Simulation summary

Q: What does scalar-relativistic r2SCAN give for the Al + Zr system (two neutral atoms in free space) (interaction energy as a fraction of the bare internuclear repulsion, lowest state identified) (remark: not checked against measurements)?
A: The screening function at an interatomic distance of 0.2 Å is 0.260, the screening function at an interatomic distance of 0.25 Å is 0.200, the screening function at an interatomic distance of 0.3 Å is 0.156, the screening function at an interatomic distance of 0.35 Å is 0.125, the screening function at an interatomic distance of 0.4 Å is 0.103 and the screening function at an interatomic distance of 0.45 Å is 0.0855.

Task: estimate the HSE06 on r2SCAN geometries result for a Zn atom (bonded to 4 O; to 5 O without the defect; 2.12 Å from the defect) at an O vacancy (charge 0; the missing O was bonded to 4 Zn; nearest metals Zn at 1.7 Å, Zn at 1.8 Å, Zn at 2.0 Å, Zn at 2.1 Å and Zn at 2.8 Å) in amorphous phase of In-Ga-Zn-O with 1:1:4 cation stoichiometry (remark: such values missed their lab check; a learned potential made the glass).
Answer: ⁶⁷Zn C_Q 14.9 MHz

Q: What does ωB97M-V//r2SCAN+rVV10 give for the reaction O-H* + Mo(NtBu)2(NMe2)2 → O-Mo(NtBu)2(NMe2)* + HNMe2 (Mo(NtBu)2(NMe2)2 = bis(tert-butylimido)bis(dimethylamido)molybdenum) on hydroxylated m-ZrO₂(1̄11) surface (4.5 bridging OH/nm²) (in-plane cell area 1.33 nm²) (remark: r2SCAN+rVV10 missed its lab check on barriers; a lower path may exist)?
A: The apparent barrier (transition state vs. separated reactants) is -1.56 eV.

Task: estimate the DFT (PBEsol) result for randomly distributed H interstitials in MoSi₂ (space group I4/mmm) (concentration of 5.8 per 100 host sites).
Answer: mass per unit volume 6.26 g cm⁻³ and volumetric strain with respect to the ideal crystal with an equal number of sites (error bar of at least 0.5 percentage points) 1.5 %

Q: What does ωB97M-V/SMD//B3LYP-D4 give for HF-mediated hydrolytic cleavage of the Si–Cl bond of SiCl₂(OH)-Cl in water (3 additional explicit water molecules, 1 M etchant, associative mechanism) (remark: this method missed its lab check)?
A: The gas-phase electronic energy term in the Gibbs free energy barrier ΔG‡ at 25 °C is 39.0 kJ mol⁻¹, the ΔΔG‡_solv (continuum model, 25 °C) is 18.5 kJ mol⁻¹, the ZPE part of the Gibbs barrier (25 °C) is -5.2 kJ mol⁻¹, the thermal contribution to the activation enthalpy (excluding zero-point energy) at 25 °C is -3.1 kJ mol⁻¹ and the entropy correction (-TΔS) to the Gibbs activation energy at 25 °C is 6.3 kJ mol⁻¹.

Q: What does r2SCAN + Landauer transport give for Σ3 (112)[11̄0] symmetric tilt grain boundary of CsCl-structured NiAl with substitutional Zn on Ni sites (solute coverage of 2.49 nm⁻²) (remark: this method missed its lab check on pure metals' clean boundaries; may not be converged)?
A: The segregation-induced change in GB specific resistance is 0.033 fΩ m², the area-specific resistance is 0.324 fΩ m², the mean electron reflectance is 25.3 % and the ballistic Landauer conductance per unit area is 0.7815 ×10¹⁵ S/m².

Task: estimate the r2SCAN+rVV10//rev-vdW-DF2 result for adsorbed SiClI₃ on the Ni-terminated (100) surface of δ-Ni₂Si (axis convention b < a < c) (remark: the same calculation in rev-vdW-DF2 missed its lab check; some starts fell apart, so it may be short-lived).
Answer: adsorption energy, with more negative values meaning stronger binding -2.07 eV and ΔE_f [HCl(g)/SiH₄(g)/HI(g)/H₂(g) reference] -4.92 eV

Q: What does r2SCAN on r2SCAN+rVV10 geometries give for a C atom (in C8H10O2Ru; bonded to O and Ru, and to 3 Mo of the surface) of reacted tricarbonyl(2,3-dimethylbutadiene)ruthenium (split into C8H10O2Ru (on Mo and O) and CO (on Mo)) on Mo(110), with half a layer of O in threefold hollows (2×1) (coverage 0.89 per nm²) (remark: other products may be lower)?
A: The C Bader charge (ground state) is 0.28 e, the Bader charge on core-ionised C, counting the hole's positive charge is -0.40 e and the change in adsorbate Bader electron population from the ground state to the core-hole state (overestimates electron transfer) is 1.10.

Q: What does r2SCAN+rVV10 give for the reaction C2H4(g) → C2H4* (addition to dangling bonds; one C atom bonds to each site) at the two atoms of the upper terrace's last dimer (bare Si and bare Si) on clean Si(001)-2×1 with rebonded SB steps (4.73 nm² cell) (remark: this method missed its lab check on barriers; no saddle was found; the barrier from the intact adsorbed state is unknown; the steps were kept buckled, though a level form with spins is lower in some methods)?
A: The reaction barrier referenced to the starting point of the path is 0.00 eV.

Task: estimate the DFT (PBEsol) result for monoclinic ZrO₂, space group P21/c, doped with lithium (6.25% of cation sites) and containing 4.69% compensating oxygen vacancies (0 GPa, Zr₃₀Li₂O₆₁ quasirandom supercell, single configuration) (remark: not checked against measurements).
Answer: average ion-clamped dielectric constant ε_∞ 5.07

Q: What does rev-vdW-DF2 give for CHCCHCHCC* → CHCCH* + CHCC* on Si-terminated PtSi(011) (b < a < c) (remark: this method missed its lab check)?
A: The activation energy from the adsorbed reactant is 2.23 eV.

Q: What does r2SCAN-D4/SMD//B3LYP-D4 give for Si–Si bond oxidation in SiH₂(SiH₃)-SiH₃ (Si cluster model) by aqueous HO₂⁻ (3 additional explicit water molecules, 1 M etchant, stepwise oxidation) (remark: this method missed its lab check)?
A: The largest free energy barrier at 25 °C measured from the reactants or any preceding minimum is 28.2 kJ mol⁻¹ and the decadic logarithm of the Eyring–Polanyi rate per bond in s⁻¹ at 25 °C with etchant at 1 mol dm⁻³ is 7.9.

Task: estimate the DD-PBE0 on HSE06 geometries result for a vacancy of Si next to interstitial H in 3C-SiC (space group F-43m) (3C polytype, charge -1, spin 1, about C3v symmetry, nucleus: Si with 4 C at 1.83 to 1.91 Å, 1.83 Å from the atom with the most spin, mean of 3 alike).
Answer: net unpaired spin inside the atomic Voronoi polyhedron 0.003 electrons

Task: estimate the LAK on r2SCAN geometries result for an O atom (bonded to 3 In; 2.93 Å from the defect) at an O vacancy holding one H (charge -1; as H on metal; the missing O was bonded to 1 In, 1 Ga and 1 Zn; nearest metals Ga at 1.4 Å, In at 1.7 Å, Zn at 2.2 Å, Zn at 3.3 Å and In at 3.5 Å) in InGaZnO₄ with an amorphous structure (remark: such values missed their lab check; a learned potential made the glass; metals trap two of the electrons, and in HSE06 such forms are almost never as stable as charge +1).
Answer: electric quadrupole coupling constant C_Q of the O-17 nucleus 6.08 MHz

Task: estimate the transition-state theory on optB88-vdW//r2SCAN+rVV10 result for the reaction O-[C3H9Si]* + MoO2Cl2 → O-MoOCl2(O[C3H9Si])* at a full inhibitor layer of (dimethylamino)trimethylsilane (bound by SiMe3(NMe2) + H* → SiC3H9* + C2H7N; 2.5 per nm²), less one molecule per cell, on α-cristobalite SiO₂(101) surface with a single-silanol density of 4.9 nm⁻² (at a gas pressure of 10 Pa, in a 1.63 nm² simulation cell) (remark: not checked against measurements; the product can fall back, so it assumes a further step that takes 1 s; with estimated vibrations).
Answer: log₁₀ of the net reaction rate per surface site (s⁻¹) at 250 °C, side reactions ignored -14.6, log₁₀ of the net reaction rate per surface site (s⁻¹) at 400 °C, side reactions ignored -11.6 and log₁₀ of the net reaction rate per surface site (s⁻¹) at 550 °C, side reactions ignored -10.5

Q: What does ωB97M(2)//PBE0-D3(BJ) give for the gas-phase reaction Ir(MeCp)(C2H4)2 + H2 → IrH(C2H4)2 + MeCpH (remark: not checked against measurements)?
A: The ΔrH(298 K) is 225.0 kJ mol⁻¹.

Task: estimate the RPBE + transition-state theory with a kT/h prefactor result for a near-interface Ga dangling bond with three N back-bonds at SiO₂ on both polar faces of Al₀.₂₅Ga₀.₇₅N (0.6 Å into the Al0.25Ga0.75N from interface 1, the metal face, (0001), of Al0.25Ga0.75N against SiO2, total charge 0, reaction: Ga• + H2 → Ga-H + H) (remark: one path at one site in one model; the H2 is bound to the site; the released atom ends up bonded, not free; not checked against measurements).
Answer: log₁₀ of the forward reaction rate (s⁻¹) including zero-point energy at 125 °C 2.0, log₁₀ of the forward reaction rate (s⁻¹) including zero-point energy at 400 °C 6.7, log10 of the ZPE-corrected reverse rate constant in s⁻¹ at 125 °C 5.6 and log10 of the ZPE-corrected reverse rate constant in s⁻¹ at 400 °C 8.8

Q: What does r2SCAN ΔSCF give for the mean line of the regular W atoms inside the electrode in a stack of monoclinic-phase HfO₂(010) capacitor with W(110) electrodes and 5.6 excess O atoms per nm² (remark: one small model of the interface)?
A: The W 4f7/2 BE (vs. E_F, calibrated to one measured line) is 31.09 eV.

Task: estimate the DFT (r2SCAN) result for P on Ru's site in hcp Ru (space group P63/mmc) (remark: the same calculation in PBEsol missed its lab check).
Answer: defect relaxation volume -1.4 Å³, rate of change of formation energy with (001) in-plane biaxial tensile strain 46 meV/% and formation energy change per unit tensile strain under [100] uniaxial stress 17 meV/%

Q: What does r2SCAN+rVV10 give for the reaction GeH4(g) + Cl* → H* + GeH3Cl(g) (exchange with a surface group; the two bonds swap partners) at a surface Si atom on Cl-covered Si(001)-2×1, with one Ge atom just under the site (in-plane supercell area 2.36 nm²)?
A: The product-state bond length of the newly formed H–Si bond is 1.49 angstrom.

Q: What does HSE06 on r2SCAN geometries give for an In atom (bonded to 5 O and 1 H; to 6 O without the defect; 2.11 Å from the defect) at an O vacancy holding one H (charge +1; as H on metal; the missing O was bonded to 2 In and 1 Ga; nearest metals In at 2.0 Å, In at 2.1 Å, Ga at 2.8 Å, In at 3.1 Å and Ga at 3.2 Å) in amorphous ternary oxide containing indium and gallium in a mole ratio of 2 to 1 (remark: such values missed their lab check, which had only other elements; a learned potential made the glass; includes a lasting rearrangement of the glass)?
A: The indium-115 quadrupolar coupling C_Q is 217 MHz.

Q: What does r2SCAN+rVV10 with HSE06 band edges give for the point defect Liᵢ in cubic InAs (space group F4̄3m) (remark: a lower state may be missing; this method missed its lab check)?
A: The max. stable charge state q is 1 e and the lowest stable defect charge state is 0.00 e.

Q: What does r2SCAN+rVV10 give for the reaction O-H* + MoO2Cl2 → O-MoO2Cl* + HCl (first ligand exchange) on GaAs(110), with one OH on each top Ga and one H on each top As (1.35 nm² cell)?
A: The change in activation energy on including ZPE, with the adsorbed state as the initial state is -0.16 eV, the zero-point correction to E_TS, with the separated reactants as the zero of energy is -0.09 eV, the ΔZPE_ads before reaction is 0.07 eV and the change in zero-point energy from the separated reactants to the separated products is -0.08 eV.

Q: What does hybrid DFT (HSE06) give for an O vacancy near the interface of monoclinic HfO2(001) on amorphous SiO2 (1.9 Å into the amorphous SiO2 from interface 2, at a site bonded to 2 Si) (remark: one site in one model)?
A: The net spin moment, q = +1 is 1 μB, the nearest Si–Si spacing across the vacancy for q = +1 is 2.79 angstrom and the highest Hirshfeld atomic spin density, on Si, q = +1 is 0.34 μB.